When trigonal TaMo2Si2C5 [P3m1] is calculated with MACE-MPA-0 (machine-learned potential), the ΔH_f is 0.1 eV/atom.
When tetragonal PbGeP2 [I-42d] is calculated with PET-OMAD-S (machine-learned potential) (remark: doubtful: the cell is unstable against strain in DFT), the elastic constant C11 is 104.3 GPa, the elastic constant C12 is 63.14 GPa, the elastic constant C13 is 37.66 GPa, the elastic constant C33 is 31.47 GPa and the elastic constant C44 is 12.12 GPa.
We ran r²SCAN on CaZn3O4 [P-43m] and found that its cell volume per atom is 13 Å3/atom.
When monoclinic ordered W0.5Mo0.5Al [Pm] is calculated with HSE06, the computed energy gap is 0.0 eV.
When trigonal Zr3S4Te2 [P-3m1] is calculated with r2SCAN+rVV10, the bulk modulus is 32 GPa.
When tetragonal Ga2AlBSb4 [P-42m] is calculated with LDA, the elastic constant C44 is 47.50 GPa, the ν_VRH is 0.258, the empirically estimated Vickers hardness is 5.774 GPa, the aggregate compressional wave velocity V_P is 4.606 km s⁻¹, the aggregate shear-wave velocity V_S is 2.632 km s⁻¹ and the elastic Debye temperature θ_D is 297.9 K.
When trigonal BaIrSiO6 [P312] (+2% strain along [11-20], no Poisson relaxation) is calculated with PBEsol, the D(E) averaged from about 0.2 eV below to about 0.2 eV above E_F is 0.604 states/eV per atom, the spin polarization near the Fermi level is 27.55 % and the largest on-site spin moment is 0.548 Bohr magnetons.
When 3R-niobium(IV) sulfide [R3m] is calculated with r2SCAN+D3(BJ), the cell volume per atom is 19 Å3/atom.